4H-SiC (space group P6_3mc, no. 186), complex formed by B on the C site and Sc on the Si site, in its lowest form at each charge / HSE (remark: not checked against measurements) / (0/-1) charge transition level above the VBM at -1.5% hydrostatic volume change 1.393 eV / (0/-1) charge transition level above the VBM at +1.5% hydrostatic volume change 1.307 eV / (0/-1) charge transition level above the VBM at -2% biaxial strain in the (001) plane 1.423 eV / (0/-1) charge transition level above the VBM at +2% biaxial strain in the (001) plane 1.118 eV / Fermi level above E_V at which the stable charge state changes between 0 and -1, for the lowest-energy defect orientation at -1% strain under uniaxial stress along [100] 1.331 eV / Fermi level above E_V at which the stable charge state changes between 0 and -1, for the lowest-energy defect orientation at +1% strain under uniaxial stress along [100] 1.295 eV
rhombohedral AlLaO3, complex formed by Si on the Al site and an O vacancy, in its lowest form at each charge / HSE (remark: rough, as the host's stress is far from linear; the pair may not be bound; the supercell may bias an open shell's anisotropy; not checked against measurements) / (+2/+1) charge transition level above the VBM at -1.5% hydrostatic volume change 3.670 eV / (+2/+1) charge transition level above the VBM at +1.5% hydrostatic volume change 3.739 eV / (+2/+1) charge transition level above the VBM at +2% biaxial strain in the (001) plane 3.685 eV / Fermi level above E_V at which the stable charge state changes between +2 and +1, for the lowest-energy defect orientation at -1% strain under uniaxial stress along [100] 3.615 eV / Fermi level above E_V at which the stable charge state changes between +2 and +1, for the lowest-energy defect orientation at +1% strain under uniaxial stress along [100] 3.668 eV
monoclinic ZrO2 (space group P2_1/c, no. 14), complex formed by N on the O site and Si on the Zr site, in its lowest form at each charge / HSE (remark: the supercell may bias an open shell's anisotropy; a charge isn't stable at this strain; not checked against measurements) / (+3/+2) charge transition level above the VBM at -1.5% hydrostatic volume change 2.315 eV / (+3/+2) charge transition level above the VBM at +2% biaxial strain in the (001) plane 2.334 eV / (+3/+2) charge transition level above the VBM at +1% strain under uniaxial stress along [100] 2.296 eV
wurtzite GaN (space group P6_3mc, no. 186), complex formed by Cd on the Ga site and Zn on the Ga site, in its lowest form at each charge / HSE (remark: the pair may not be bound; its two charges lie on unlike sites or axes; not checked against measurements) / (-1/-2) charge transition level above the VBM at -1.5% hydrostatic volume change 1.307 eV / (-1/-2) charge transition level above the VBM at +1.5% hydrostatic volume change 1.272 eV / (-1/-2) charge transition level above the VBM at -2% biaxial strain in the (001) plane 1.357 eV / (-1/-2) charge transition level above the VBM at +2% biaxial strain in the (001) plane 1.094 eV / Fermi level above E_V at which the stable charge state changes between -1 and -2, for the lowest-energy defect orientation at -1% strain under uniaxial stress along [100] 1.303 eV / Fermi level above E_V at which the stable charge state changes between -1 and -2, for the lowest-energy defect orientation at +1% strain under uniaxial stress along [100] 1.267 eV
β-Ga2O3 (space group C2/m, no. 12), complex formed by Zn on the Ga site and an O vacancy, in its lowest form at each charge / HSE (remark: its two charges lie on unlike sites or axes; not checked against measurements) / (+1/-1) charge transition level above the VBM at -1.5% hydrostatic volume change 3.129 eV / (+1/-1) charge transition level above the VBM at +1.5% hydrostatic volume change 3.201 eV / (+1/-1) charge transition level above the VBM at -2% biaxial strain in the (001) plane 3.060 eV / (+1/-1) charge transition level above the VBM at +2% biaxial strain in the (001) plane 3.163 eV / (+1/-1) charge transition level above the VBM at -1% strain under uniaxial stress along [100] 3.201 eV / (+1/-1) charge transition level above the VBM at +1% strain under uniaxial stress along [100] 3.128 eV
cubic BAs, Sb on the B site, in its lowest form at each charge / HSE (remark: not checked against measurements) / (+2/+1) charge transition level above the VBM at -1.5% hydrostatic volume change 0.989 eV / (+2/+1) charge transition level above the VBM at +1.5% hydrostatic volume change 0.991 eV / ε(+2/+1) − E_VBM at -2% (001) biaxial strain, lowest-energy orientation 0.858 eV / ε(+2/+1) − E_VBM at +2% (001) biaxial strain, lowest-energy orientation 0.777 eV / Fermi level above E_V at which the stable charge state changes between +2 and +1, for the lowest-energy defect orientation at -1% strain under uniaxial stress along [110] 0.904 eV / Fermi level above E_V at which the stable charge state changes between +2 and +1, for the lowest-energy defect orientation at +1% strain under uniaxial stress along [110] 0.916 eV
zinc-blende GaSb (space group F-43m), Sb on Ga's site, in its lowest form at each charge / HSE (remark: not checked against measurements) / (+2/+1) charge transition level above the VBM at -1.5% hydrostatic volume change 0.356 eV / (+2/+1) charge transition level above the VBM at +1.5% hydrostatic volume change 0.345 eV / (+2/+1) charge transition level above the VBM at -2% biaxial strain in the (001) plane 0.268 eV / (+2/+1) charge transition level above the VBM at +2% biaxial strain in the (001) plane 0.194 eV / (+2/+1) charge transition level above the VBM at -1% strain under uniaxial stress along [110] 0.288 eV / (+2/+1) charge transition level above the VBM at +1% strain under uniaxial stress along [110] 0.310 eV
HfO2 (space group Pca2_1, no. 29), complex formed by Sr on the Hf site and Ti on the Hf site, in its lowest form at each charge / HSE (remark: the pair may not be bound; the supercell may bias an open shell's anisotropy; its two charges lie on unlike sites or axes; not checked against measurements) / (-2/-3) charge transition level above the VBM at -1.5% hydrostatic volume change 4.250 eV / (-2/-3) charge transition level above the VBM at +1.5% hydrostatic volume change 4.090 eV / (-2/-3) charge transition level above the VBM at -2% biaxial strain in the (001) plane 4.264 eV / (-2/-3) charge transition level above the VBM at +2% biaxial strain in the (001) plane 4.114 eV / (-2/-3) charge transition level above the VBM at -1% strain under uniaxial stress along [100] 4.155 eV / (-2/-3) charge transition level above the VBM at +1% strain under uniaxial stress along [100] 4.173 eV
zinc-blende InP (space group F-43m), Pt on In's site, in its lowest form at each charge / HSE (remark: the spin is unsure) / (0/-1) charge transition level above the VBM at -1.5% hydrostatic volume change 0.840 eV / (0/-1) charge transition level above the VBM at +1.5% hydrostatic volume change 0.851 eV / ε(0/-1) − E_VBM at -2% (001) biaxial strain, lowest-energy orientation 0.680 eV / ε(0/-1) − E_VBM at +2% (001) biaxial strain, lowest-energy orientation 0.651 eV / Fermi level above E_V at which the stable charge state changes between 0 and -1, for the lowest-energy defect orientation at -1% strain under uniaxial stress along [110] 0.779 eV / Fermi level above E_V at which the stable charge state changes between 0 and -1, for the lowest-energy defect orientation at +1% strain under uniaxial stress along [110] 0.764 eV
corundum (Al2O3), complex formed by Hf on the Al site and Zn on the Al site, in its lowest form at each charge / HSE (remark: the supercell may bias an open shell's anisotropy; its two charges lie on unlike sites or axes; not checked against measurements) / (0/-1) charge transition level above the VBM at -1.5% hydrostatic volume change 7.381 eV / (0/-1) charge transition level above the VBM at +1.5% hydrostatic volume change 7.293 eV / (0/-1) charge transition level above the VBM at -2% biaxial strain in the (001) plane 7.299 eV / (0/-1) charge transition level above the VBM at +2% biaxial strain in the (001) plane 7.091 eV / Fermi level above E_V at which the stable charge state changes between 0 and -1, for the lowest-energy defect orientation at -1% strain under uniaxial stress along [100] 7.309 eV / Fermi level above E_V at which the stable charge state changes between 0 and -1, for the lowest-energy defect orientation at +1% strain under uniaxial stress along [100] 7.266 eV
zinc-blende GaP (space group F-43m), O on P's site next to Zn on Ga's site, in its lowest form at each charge / HSE (remark: the pair may not be bound; not checked against measurements) / (0/-2) charge transition level above the VBM at -1.5% hydrostatic volume change 1.960 eV / (0/-2) charge transition level above the VBM at +1.5% hydrostatic volume change 1.975 eV / ε(0/-2) − E_VBM at -2% (001) biaxial strain, lowest-energy orientation 1.777 eV / ε(0/-2) − E_VBM at +2% (001) biaxial strain, lowest-energy orientation 1.794 eV / Fermi level above E_V at which the stable charge state changes between 0 and -2, for the lowest-energy defect orientation at -1% strain under uniaxial stress along [110] 1.897 eV / Fermi level above E_V at which the stable charge state changes between 0 and -2, for the lowest-energy defect orientation at +1% strain under uniaxial stress along [110] 1.906 eV
cuprite (Cu2O), complex formed by Zn on the Cu site and Zn on the Cu site, in its lowest form at each charge / HSE (remark: the pair may not be bound; the supercell may bias an open shell's anisotropy; not checked against measurements) / (+2/+1) charge transition level above the VBM at -1.5% hydrostatic volume change 0.718 eV / (+2/+1) charge transition level above the VBM at +1.5% hydrostatic volume change 0.678 eV / ε(+2/+1) − E_VBM at -2% (001) biaxial strain, lowest-energy orientation 0.631 eV / ε(+2/+1) − E_VBM at +2% (001) biaxial strain, lowest-energy orientation 0.565 eV / Fermi level above E_V at which the stable charge state changes between +2 and +1, for the lowest-energy defect orientation at -1% strain under uniaxial stress along [110] 0.674 eV / Fermi level above E_V at which the stable charge state changes between +2 and +1, for the lowest-energy defect orientation at +1% strain under uniaxial stress along [110] 0.676 eV
Si2N2O (space group Cmc2_1, no. 36), complex formed by C on the N site and a N-on-O antisite defect, in its lowest form at each charge / HSE (remark: the supercell may bias an open shell's anisotropy; its two charges lie on unlike sites or axes; not checked against measurements) / (0/-1) charge transition level above the VBM at -1.5% hydrostatic volume change 2.342 eV / (0/-1) charge transition level above the VBM at +1.5% hydrostatic volume change 2.096 eV / (0/-1) charge transition level above the VBM at -2% biaxial strain in the (001) plane 2.696 eV / (0/-1) charge transition level above the VBM at +2% biaxial strain in the (001) plane 1.785 eV / (0/-1) charge transition level above the VBM at -1% strain under uniaxial stress along [100] 2.408 eV / (0/-1) charge transition level above the VBM at +1% strain under uniaxial stress along [100] 2.026 eV
wurtzite AlN (space group P63mc), Zn on Al's site next to Zn on Al's site, in its lowest form at each charge / HSE (remark: not checked against measurements) / (0/-1) charge transition level above the VBM at -1.5% hydrostatic volume change 0.701 eV / (0/-1) charge transition level above the VBM at +1.5% hydrostatic volume change 0.723 eV / (0/-1) charge transition level above the VBM at -2% biaxial strain in the (001) plane 0.755 eV / (0/-1) charge transition level above the VBM at +2% biaxial strain in the (001) plane 0.658 eV / Fermi level above E_V at which the stable charge state changes between 0 and -1, for the lowest-energy defect orientation at -1% strain under uniaxial stress along [100] 0.719 eV / Fermi level above E_V at which the stable charge state changes between 0 and -1, for the lowest-energy defect orientation at +1% strain under uniaxial stress along [100] 0.703 eV
zincite (ZnO), complex formed by Li on the Zn site and S on the O site, in its lowest form at each charge / HSE (remark: its two charges lie on unlike sites or axes; not checked against measurements) / (+1/-1) charge transition level above the VBM at -1.5% hydrostatic volume change 0.948 eV / (+1/-1) charge transition level above the VBM at +1.5% hydrostatic volume change 0.997 eV / (+1/-1) charge transition level above the VBM at -2% biaxial strain in the (001) plane 0.900 eV / (+1/-1) charge transition level above the VBM at +2% biaxial strain in the (001) plane 1.055 eV / Fermi level above E_V at which the stable charge state changes between +1 and -1, for the lowest-energy defect orientation at -1% strain under uniaxial stress along [100] 0.943 eV / Fermi level above E_V at which the stable charge state changes between +1 and -1, for the lowest-energy defect orientation at +1% strain under uniaxial stress along [100] 0.970 eV
bixbyite In2O3 (space group Ia-3, no. 206), complex formed by N on the O site and W on the In site, in its lowest form at each charge / HSE (remark: the pair may not be bound; not checked against measurements) / (+4/+2) charge transition level above the VBM at -1.5% hydrostatic volume change 0.471 eV / (+4/+2) charge transition level above the VBM at +1.5% hydrostatic volume change 0.634 eV / ε(+4/+2) − E_VBM at -2% (001) biaxial strain, lowest-energy orientation 0.440 eV / ε(+4/+2) − E_VBM at +2% (001) biaxial strain, lowest-energy orientation 0.666 eV / Fermi level above E_V at which the stable charge state changes between +4 and +2, for the lowest-energy defect orientation at -1% strain under uniaxial stress along [110] 0.545 eV / Fermi level above E_V at which the stable charge state changes between +4 and +2, for the lowest-energy defect orientation at +1% strain under uniaxial stress along [110] 0.572 eV